| formula | space group | functional | result |
|---|---|---|---|
| monoclinic SnMn$_{3}$O$_{6}$ | Pc | r2SCAN+U | elastic stiffness constant C$_{46}$ -2.7 GPa |
| monoclinic Sn$_{3}$GaBa$_{2}$ | Cm | r2SCAN | elastic stiffness constant C$_{46}$ 2.6 GPa |
| tetragonal PtIrHfMg | I$\bar{4}$m2 | r2SCAN | elastic stiffness constant C$_{11}$ 266 GPa; elastic stiffness constant C$_{12}$ 137 GPa; elastic stiffness constant C$_{13}$ 156 GPa; elastic stiffness constant C$_{33}$ 278 GPa; elastic stiffness constant C$_{44}$ 105 GPa; elastic stiffness constant C$_{66}$ 113 GPa |
| monoclinic C$_{10}$H$_{8}$Cl$_{2}$HgN$_{2}$S$_{2}$ | C2/c | r2SCAN+rVV10 | elastic stiffness constant C$_{44}$ 12.8 GPa; elastic stiffness constant C$_{55}$ 3.2 GPa; elastic stiffness constant C$_{66}$ 1.0 GPa; elastic stiffness constant C$_{15}$ 1.0 GPa; elastic stiffness constant C$_{25}$ -0.4 GPa; elastic stiffness constant C$_{35}$ 2.8 GPa |